Calculated properties

Calculations on tungsten on the indium site (WIn) in rock-salt InN in Fm-3m (1 in 16) with optB88-vdW (remark: doubtful) yield an electronic DOS in a window of about ±0.4 eV centered on the Fermi energy of 0.243 states/eV per atom.
Calculations on As substituting for C (site 5 of 6) in TaSiC2 in P3m1 (1 in 18) with GGA-PBEsol yield an electronic DOS in a window of about ±0.4 eV centered on the Fermi energy of 0.330 states/eV per atom.
Calculations on palladium on the cobalt site (PdCo) in CoFe7 in Im-3m (1 in 4) with GGA-PBEsol yield an electronic DOS in a window of about ±0.4 eV centered on the Fermi energy of 0.871 states/eV per atom, a spin polarization near the Fermi level of 13.86 %, a net spin magnetic moment per cell of 71.79 μB and a maximum local spin moment of 2.439 μB.
Calculations on lanthanum on the cerium site (LaCe) in SnAuCe in P63mc (25% La) with r²SCAN yield an electronic DOS in a window of about ±0.4 eV centered on the Fermi energy of 0.447 states/eV per atom, a spin polarization near the Fermi level of 68.69 %, a net spin magnetic moment per cell of 3.119 μB and a maximum local spin moment of 1.024 μB.